| Formula | Symmetry | Case | Method | Remark | Result |
|---|---|---|---|---|---|
| LiSrCuF6 | P312, #149 | - | hybrid DFT (HSE06) | - | max. atomic spin moment m_s 1.313 Bohr magnetons |
| WSCl4 | P-1, #2 | at 0.5 GPa | r²SCAN+D3(BJ) | - | largest S–ligand distance in the first coordination shell 2.082 Å; relative volume change -3.963 % |
| Sr2BN2Cl | R-3m, #166 | - | DFT (r2SCAN) | doubtful: two programs disagree under PBEsol | isotropic average of the lattice thermal conductivity tensor at 300 K 5.482 W m-1 K-1; κ_L perpendicular to c at 300 K 6.590 W m-1 K-1; phonon thermal conductivity along the c-axis at 300 K 3.267 W m-1 K-1; directionally averaged lattice thermal conductivity at 300 K without isotope scattering 5.579 W m-1 K-1 |
| Co2Si | Fm-3m | -1% biaxial strain in the (001) plane | hybrid DFT (HSE06) | doubtful | minimum optical phonon frequency ω_min at the Γ point (imaginary modes negative) 203.8 1/cm |
| Cs2SiCl6 | Fm-3m, #225 | - | hybrid DFT (HSE06) | - | heat of formation -1.6 eV per atom |
| B5N4As | I-4m2 | - | DFT (r2SCAN) | - | V/N 7 A^3/atom |
| Mg4AgCu | I422 | - | DFT (r2SCAN) | - | V/N 19 A^3/atom |
| TaZrCrRu | P4mm, #99 | - | MACE-MPA-0 (machine-learned potential) | without LO-TO splitting | maximum zone-center phonon frequency (no LO-TO splitting) 225 1/cm |
| Zr3Pd4Sb4 | I-42m | - | PET-OMAD-S (machine-learned potential) | - | heat of formation -0.7 eV per atom |
| YScV2O8 | I-4, #82 | - | DD-r²SCANH | - | calculated E_gap 4.6 eV |
| Ga4AlAs5 | Imm2, #44 | - | DFT (PBEsol) | - | minimum optical phonon frequency ω_min at the Γ point (imaginary modes negative) 61.54 1/cm |
| BaCaLaNbO6 | Cm, #8 | - | SevenNet-l3i5+D3(BJ) (machine-learned potential) | - | V/N 15 A^3/atom |
| VWRh6 | P4/mmm | - | PET-MAD-S 1.6 (machine-learned potential) | - | minimum optical phonon frequency ω_min at the Γ point (imaginary modes negative) 106.7 1/cm |
| RbCrS2 | R3m, #160 | -1% biaxial strain in the (10-10) plane | rVV10+U | - | magnetic moment per atom 0.8 μB/atom |
| InGaAl4N4P2 | Cm, #8 | - | DFT (LDA) | doubtful: it includes the strain energy of another functional's geometry | ΔE_mix vs. P3m1 InAl2N2P and P3m1 GaAl2N2P -1.847 meV/atom |
| fcc Pd | - | - | DFT (LDA) | - | mean density of states in a window of roughly ±0.4 eV centred on E_F 1.815 states/eV per atom |
| CdHgZn2Se4 | Amm2, #38 | - | M05-2X | - | calculated direct band gap 3.758 eV |
| LaAgCu4 | F-43m | - | hybrid DFT (HSE06) | - | heat of formation -0.2 eV per atom |
| Li2PbGeS4 | I-42m, #121 | -2.4% uniaxial strain along [001] | DFT (r2SCAN) | - | strain energy 1.287 meV/atom; uniaxial stress (tension positive) -0.865 GPa |
| Ti3GaC | Pm-3m, #221 | - | MS2 | - | calculated E_gap 0.0 eV |
| C15 TaV2 | Fd-3m | +0.8% biaxial strain in the (111) plane | HISS | without LO-TO splitting | maximum zone-center phonon frequency (no LO-TO splitting) 301 1/cm |
| MgCd2ZnTe4 | R3m, #160 | - | DFT (PBEsol) | - | calculated direct band gap 0.833 eV |
| LaYInCd | F-43m, #216 | - | DFT (r2SCAN) | - | calculated density 6.606 g/cm3; avg. NN distance r_NN 3.337 Å; lattice parameter a 7.705 Å; mean bond length between the Cd site and its 8 nearest neighbours 3.337 Å |
| NbHfC | P3m1, #156 | - | PET-MAD-S 1.6 (machine-learned potential) | doubtful: the cell is unstable against strain in DFT | B_0 166 GPa |